DFT results

Q: What does GGA-PBEsol give for the band of the bend of SiH bonded to three Si (2 modes per cell) at the reacting site after the step SiH3Cl(g) → SiH2Cl* + H* (at the two atoms of one dimer (bare Si and bare Si)) on Si(001)-2×1 surface without adsorbates (2.4 nm² supercell) (remark: not checked against measurements; the product may have lower forms; rough, from few k-points)?
A: The total in-plane IR intensity per cell (both components added) is 520 km/mol.

Q: What does GGA-PBEsol give for the band of the Si-O stretch of OH bonded to Si (mixed with the bend of OH bonded to Si; motion of the slab's own bonds; 5 modes per cell) at the reacting site before the step O-H* + HfCl4 → O-HfCl3* + HCl on OH-terminated α-cristobalite SiO2(101) with 4.9 single Si-OH groups per nm² (1.6 nm² supercell) (remark: not checked against measurements; rough, from few k-points)?
A: The total in-plane IR intensity per cell (both components added) is 720 km/mol.